DFT results

* IrZnIn (#47): r²SCAN cell volume per atom 19.0 Å3/atom
* InAsSe3 (#36): HSE06+D3 cell volume per atom 23.3 Å3/atom